In at the coincidence interface of Cu(111) with Ti-terminated TiN(111), one solute atom per 0.66 nm², matched at 4:3 surface cells, rotated by 30°, TiN strained by -2.4% and -2.4% by r2SCAN meta-GGA (remark: this method missed its lab check; an idealized interface, with no sites tried inside the TiN; the conductor would break within itself first) → Rice-Wang change in the work of separation per solute atom (negative if embrittling) (solute on the Cu fracture surface) -1.09 eV, change in the work of separation per area (solute on the Cu fracture surface) -0.26 J/m²
Ru (hcp) sigma-7 (213̄0)[0001] symmetric tilt boundary containing Cr, solute coverage of one atom per 0.61 nm² by DFT (PBEsol) (remark: only its sign in r2SCAN was checked against measurements; the host has moments that may be an artifact) → Rice-Wang change in the work of separation per solute atom (negative if embrittling) (solute at its most stable site on either fracture surface) -0.32 eV
Au (fcc) sigma-9 (221)[11̄0] symmetric tilt boundary containing Sn, solute coverage of one atom per 0.77 nm² by RPBE (remark: only its sign in r2SCAN was checked against measurements) → Rice-Wang change in the work of separation per solute atom (negative if embrittling) (solute at its most stable site on either fracture surface) -0.46 eV
Mg-doped Σ7 (321)[1̄11] symmetric tilt grain boundary in bcc Mo, solute coverage of one atom per 0.93 nm² by RPBE (remark: only its sign in r2SCAN was checked against measurements) → Rice-Wang change in the work of separation per solute atom (negative if embrittling) (solute left where the cleavage finds it) -0.58 eV
interstitial C at the coincidence interface of C54 TiSi2(001) with two sheets of graphene, one solute atom per 0.59 nm², matched at 1:4 surface cells, rotated by 0.1°, graphene strained by -2.8% and -3.4%, with a the shortest axis and c the longest by r²SCAN+rVV10 (remark: the same calculation in r2SCAN missed its lab check; an idealized interface, with no sites tried inside the graphene; may not be fully relaxed) → Rice-Wang change in the work of separation per solute atom (negative if embrittling) (solute on the graphene fracture surface) 6.06 eV, change in the work of separation per area (solute on the graphene fracture surface) 1.65 J/m²
manganese atom replacing aluminum at the Σ3 [11̄0](111) symmetric tilt grain boundary in IrAl of CsCl type, solute coverage of one atom per 0.62 nm² by DFT (PBEsol) (remark: not checked against measurements; the fracture surfaces are metastable) → Rice-Wang change in the work of separation per solute atom (negative if embrittling) (solute left where the cleavage finds it) 0.46 eV
Mo segregated at the Σ5 (310)[001] symmetric tilt grain boundary in fcc Ir, solute coverage of one atom per 0.94 nm² by r2SCAN meta-GGA (remark: only its sign was checked against measurements) → Rice-Wang change in the work of separation per solute atom (negative if embrittling) (solute at its most stable site on either fracture surface) 0.02 eV, change in the work of separation per area (solute at its most stable site on either fracture surface) 0.00 J/m²
Cl at the coincidence interface of Mo(110) with N-terminated WC-type TaN(0001), one solute atom per 1.05 nm², matched at 15:14 surface cells, rotated by 0.4°, TaN strained by 1.4% and -0.7% by DFT (PBEsol) (remark: the same calculation in r2SCAN missed its lab check; an idealized interface, with no sites tried inside the TaN; the fracture surfaces are metastable) → Rice-Wang change in the work of separation per solute atom (negative if embrittling) (solute on the TaN fracture surface) -5.04 eV
Cu (fcc) sigma-7 (321)[1̄11] symmetric tilt grain boundary with Ag solute, solute coverage of one atom per 0.96 nm² by RPBE (remark: only its sign in r2SCAN was checked against measurements) → Rice-Wang change in the work of separation per solute atom (negative if embrittling) (solute at its most stable site on either fracture surface) -0.28 eV
Mg on the Ni site at the (110) twin boundary in MnP-type NiSi, solute coverage of one atom per 0.68 nm² by DFT (PBEsol) (remark: not checked against measurements; the fracture surfaces are metastable) → Rice-Wang change in the work of separation per solute atom (negative if embrittling) (solute left where the cleavage finds it) -2.25 eV
F interstitial at the coincidence-site-lattice interface between RuAl(110) and Ti-terminated TiN(111), 1 solute per 1.64 nm², 13:21 surface unit cell match, twist angle 11.3°, TiN strain 1.7% and -1.2% by r2SCAN meta-GGA (remark: this method missed its lab check; an idealized interface, with no sites tried inside the TiN; the conductor would break within itself first) → Rice-Wang change in the work of separation per solute atom (negative if embrittling) (solute on the TiN fracture surface) -3.29 eV, change in the work of separation per area (solute on the TiN fracture surface) -0.32 J/m²
substitutional S on Si sites at the MoSi₂(110)/TiN(111) interface (tetragonal MoSi₂, Ti-terminated TiN), 1 solute per 0.71 nm², 4:9 surface unit cell match, twist angle 0.1°, TiN strain 0.9% and 0.6% by DFT (PBEsol) (remark: the same calculation in r2SCAN missed its lab check; an idealized interface, with no sites tried inside the TiN; the conductor would break within itself first) → Rice-Wang change in the work of separation per solute atom (negative if embrittling) (solute on the TiN fracture surface) -2.25 eV
interstitial C at the (211) twin boundary in θ-CuAl2, solute coverage of one atom per 0.74 nm² by RPBE (remark: not checked against measurements) → Rice-Wang change in the work of separation per solute atom (negative if embrittling) (solute at its most stable site on either fracture surface) -0.16 eV
C atom in an interstitial site at the Σ5 (210) symmetric tilt grain boundary with tilt axis [001] in fluorite NiSi₂, solute coverage of one atom per 1.30 nm² by DFT (PBEsol) (remark: not checked against measurements; the cut leaves faces that lie above the crystal's plain ones) → Rice-Wang change in the work of separation per solute atom (negative if embrittling) (solute at its most stable site on either fracture surface) 0.24 eV
Al at the Rh(111)/3C-SiC(111) coincidence interface with Si-terminated SiC, 1 solute per 0.75 nm², 4:3 surface unit cell match, twist angle 30°, SiC strain 0.7% and 0.7% by DFT (PBEsol) (remark: the same calculation in r2SCAN missed its lab check; an idealized interface, with no sites tried inside the SiC; the conductor would break within itself first) → Rice-Wang change in the work of separation per solute atom (negative if embrittling) (solute on the Rh fracture surface) -0.18 eV
B sitting interstitially at the (131) twin boundary in TiSi₂ (C54 structure), 0.73 nm² of boundary area per solute atom, cell axes in order of increasing length a, b, c by r2SCAN meta-GGA (remark: not checked against measurements) → Rice-Wang change in the work of separation per solute atom (negative if embrittling) (solute at its most stable site on either fracture surface) -0.43 eV, change in the work of separation per area (solute at its most stable site on either fracture surface) -0.09 J/m², free-surface segregation energy from an interstitial site in bulk TiSi2 (negative if bound) (solute at its most stable site on either fracture surface) -0.75 eV